| Compound | Case | Method | Remark | Eth (thermochemical, 0 K) [eV] |
|---|---|---|---|---|
| the gas-phase dissociative ionization e⁻ + Ga(SiH3)3 → Ga(SiH3)2 + SiH3⁺ + 2 e⁻ | - | CCSD(T)//ωB97X-D3(BJ) | not checked against measurements | 10.93 |
| the gas-phase dissociative ionization e⁻ + AsH2(NHtBu) → AsH(NHtBu) + H⁺ + 2 e⁻ | - | PBE0-D3(BJ)//ωB97X-D3(BJ) | not checked against measurements | 16.37 |
| Cl⁻ production by DEA to gas-phase GaHCl2 with GaHCl as the neutral fragment | - | ωB97M-V//ωB97X-D3(BJ) | not checked against measurements | 0.74 |
| gas-phase dissociative electron attachment e⁻ + Rh(MeCp)(C4H6) → Rh(C4H6)⁻ + MeCp | ligand: butadiene | r2SCAN-D4//ωB97X-D3(BJ) | not checked against measurements; a ground state's spin is unsure | 3.83 |
| gas-phase negative ion formation via e⁻ + SiHFClBr → SiHFCl⁻ + Br | - | ωB97M-V//ωB97X-D3(BJ) | not checked against measurements | 1.93 |
| electron-impact fragmentation of GaOBr gas into the cation GaO⁺ and the atomic anion Br⁻ | - | B2GP-PLYP-D3(BJ)//ωB97X-D3(BJ) | not checked against measurements | 9.99 |
| gas-phase dissociative ionization e⁻ + MeCpH → C6H7⁺ (SMILES [CH2]C1=CC=CC1) + H + 2 e⁻ | parent molecule: 1-methylcyclopentadiene | CCSD(T)//ωB97X-D3(BJ) | - | 10.48 |
| gas-phase dissociative ionization e⁻ + GeHMe2Cl → GeHMeCl⁺ + CH3 + 2 e⁻ | - | CCSD(T)//ωB97X-D3(BJ) | not checked against measurements | 10.86 |
| gas-phase dissociative electron attachment e⁻ + Mo(NtBu)(NMe2)2 → Mo(NtBu)(NMe2) + NMe2⁻ | - | B2GP-PLYP-D3(BJ)//ωB97X-D3(BJ) | not checked against measurements; a ground state's spin is unsure | 2.98 |
| the gas-phase ion-pair formation e⁻ + SiH3(dmae) → SiH3⁻ + dmae⁺ (rearranged) + e⁻ | dmae: 2-dimethylaminoethoxo | ωB97M-V//ωB97X-D3(BJ) | not checked against measurements | 8.15 |
| gas-phase dissociative electron attachment e⁻ + MoCl(NMe2) → Mo(NMe2)⁻ + Cl | - | ωB97M-V//ωB97X-D3(BJ) | not checked against measurements | 3.93 |
| the gas-phase ion-pair formation e⁻ + MoO3 → MoO2⁺ + O⁻ + e⁻ | - | B2GP-PLYP-D3(BJ)//ωB97X-D3(BJ) | not checked against measurements; spin-contaminated | 13.35 |
| the gas-phase dissociative ionization e⁻ + TiCl3(OPh) → TiCl3 + OPh⁺ + 2 e⁻ | - | B2GP-PLYP-D3(BJ)//ωB97X-D3(BJ) | not checked against measurements | 12.09 |
| electron-impact fragmentation of GaCl(OH)2 gas into the cation Ga(OH)2⁺ and the atomic anion Cl⁻ | - | ωB97M-V//ωB97X-D3(BJ) | not checked against measurements | 8.45 |
| the gas-phase dissociative electron attachment e⁻ + SeCl(OEt) → Se(OEt)⁻ + Cl | - | B2GP-PLYP-D3(BJ)//ωB97X-D3(BJ) | not checked against measurements | 0.80 |
| electron-impact ion-pair formation from gas-phase LaCl2(SH) yielding LaCl2⁺ and SH⁻ | - | B2GP-PLYP-D3(BJ)//ωB97X-D3(BJ) | not checked against measurements | 7.72 |